tetragonal Al3Zr (zirconium trialuminide) (I4/mmm, tetragonal), random distribution of zirconium vacancies, D0₂₃-type, 12.0 in every 100 lattice sites, corresponding to 48% of the zirconium sites
functional: DFT-PBEsol
remark: a cell changed shape, which a film might not allow
typical Zr–Zr nearest-neighbor distance: 3.90 Å
typical interatomic distance from zirconium to the closest aluminum atom: 2.77 Å
typical Al–Al nearest-neighbor distance: 2.75 Å